Calculated properties

| Formula | System | Method | Remark | Result |
|---|---|---|---|---|
| gaseous NiCp2 | name: bis(cyclopentadienyl)nickel | ωB97X-D3(BJ) | - | zero-point energy correction 4.587 eV |
| gaseous Al(NH2)⁺ | doublet, cation of: amidoaluminium | ωB97X-D3(BJ) | - | zero-point energy correction 0.659 eV |
| gaseous GeH2(NH2)⁺ | singlet, cation of: amidodihydridogermanium | ωB97X-D3(BJ) | - | zero-point energy correction 1.147 eV; lowest harmonic wavenumber ν̃_min 532 cm^-1; highest normal-mode frequency (harmonic) 3673 cm^-1 |
| gaseous Nb(NtBu)H3⁺ | doublet, rearranged, cation of: (tert-butylimido)trihydridoniobium | ωB97X-D3(BJ) | - | zero-point energy correction 4.117 eV |
| gaseous BeI⁻ | singlet, anion of: beryllium monoiodide | ωB97X-D3(BJ) | - | zero-point energy correction 0.020 eV; vibrational constant ωe 323 cm^-1 |
| gaseous AlMe(acac)⁺ | singlet, cation of: (acetylacetonato)(methyl)aluminium | ωB97X-D3(BJ) | - | zero-point energy correction 4.113 eV |
| gaseous SnBr⁻ | triplet, anion of: tin monobromide | ωB97X-D3(BJ) | - | zero-point energy correction 0.012 eV; vibrational constant ωe 188 cm^-1 |
| gaseous TeI4⁻ | doublet, anion of: tellurium tetraiodide | ωB97X-D3(BJ) | - | zero-point energy correction 0.057 eV; lowest harmonic wavenumber ν̃_min 6 cm^-1; highest normal-mode frequency (harmonic) 179 cm^-1 |
| gaseous Ti(NMe2)4⁻ | doublet, anion of: tetrakis(dimethylamido)titanium (TDMAT) | ωB97X-D3(BJ) | - | zero-point energy correction 8.787 eV |
| gaseous MoHCl2⁺ | triplet, cation of: dichlorohydridomolybdenum | ωB97X-D3(BJ) | - | zero-point energy correction 0.240 eV |
| gaseous Mo(C6H6)(CO)2⁻ | doublet, anion of: (benzene)dicarbonylmolybdenum | ωB97X-D3(BJ) | - | zero-point energy correction 3.178 eV |
| gaseous HfCl4(OMe2) | name: tetrachloro(dimethyl ether)hafnium | ωB97X-D3(BJ) | - | zero-point energy correction 2.391 eV |
| gaseous Al(tBu)⁺ | doublet, cation of: (tert-butyl)aluminium | ωB97X-D3(BJ) | - | zero-point energy correction 3.253 eV |
| gaseous NiCl2(cod) | name: dichloro(1,5-cyclooctadiene)nickel | ωB97X-D3(BJ) | - | zero-point energy correction 5.106 eV |
| gaseous Fe(CO)2⁺ | quartet, cation of: dicarbonyliron | ωB97X-D3(BJ) | - | zero-point energy correction 0.423 eV; lowest harmonic wavenumber ν̃_min 76 cm^-1; highest normal-mode frequency (harmonic) 2311 cm^-1 |
| gaseous NHBr2 | name: dibromoamine | ωB97X-D3(BJ) | - | zero-point energy correction 0.448 eV |
| gaseous HfCl(NH2) | name: amidochlorohafnium | ωB97X-D3(BJ) | - | zero-point energy correction 0.677 eV; lowest harmonic wavenumber ν̃_min 84 cm^-1; highest normal-mode frequency (harmonic) 3655 cm^-1 |
| gaseous RhCp(NH3) | name: ammine(cyclopentadienyl)rhodium | ωB97X-D3(BJ) | - | zero-point energy correction 3.309 eV |
| gaseous NbO2F | name: fluorodioxoniobium | ωB97X-D3(BJ) | - | zero-point energy correction 0.214 eV |
| gaseous TaCl4(OSiMe3) | name: tetrachloro(trimethylsiloxo)tantalum | ωB97X-D3(BJ) | - | zero-point energy correction 3.310 eV |
| gaseous W(O)H⁺ | triplet, cation of: hydridooxotungsten | ωB97X-D3(BJ) | - | zero-point energy correction 0.246 eV |
| gaseous ZrCl4(NMe3)⁺ | doublet, in loosely held pieces, cation of: tetrachloro(trimethylamine)zirconium | ωB97X-D3(BJ) | - | zero-point energy correction 3.419 eV |
| gaseous Ga(NEtMe)2⁻ | singlet, anion of: bis(ethylmethylamido)gallium | ωB97X-D3(BJ) | - | zero-point energy correction 5.945 eV |
| gaseous PtF | name: platinum monofluoride | ωB97X-D3(BJ) | - | zero-point energy correction 0.037 eV; vibrational constant ωe 591 cm^-1 |
| gaseous In(SiH3)2⁺ | singlet, cation of: bis(silyl)indium | ωB97X-D3(BJ) | - | zero-point energy correction 1.348 eV |
| gaseous MoO2(NEt2) | name: (diethylamido)dioxomolybdenum | ωB97X-D3(BJ) | - | zero-point energy correction 3.981 eV |
| gaseous SiH2(PH3)⁺ | doublet, cation of: dihydrido(phosphine)silicon | ωB97X-D3(BJ) | - | zero-point energy correction 1.184 eV; lowest harmonic wavenumber ν̃_min 151 cm^-1; highest normal-mode frequency (harmonic) 2570 cm^-1 |
| gaseous Zr(OH)⁺ | triplet, cation of: hydroxozirconium | ωB97X-D3(BJ) | - | zero-point energy correction 0.347 eV |
| gaseous GaHI | name: hydridoiodogallium | ωB97X-D3(BJ) | - | zero-point energy correction 0.160 eV |
| gaseous GaMe2(CH2SiMe3)⁻ | doublet, anion of: dimethyl(trimethylsilylmethyl)gallium | ωB97X-D3(BJ) | the ion is at best metastable | zero-point energy correction 5.661 eV |
| gaseous Ti(NH2)2 | name: diamidotitanium | ωB97X-D3(BJ) | - | zero-point energy correction 1.306 eV; lowest harmonic wavenumber ν̃_min 132 cm^-1; highest normal-mode frequency (harmonic) 3639 cm^-1 |
| gaseous AlH(OEt)⁺ | singlet, cation of: ethoxohydridoaluminium | ωB97X-D3(BJ) | - | zero-point energy correction 2.123 eV |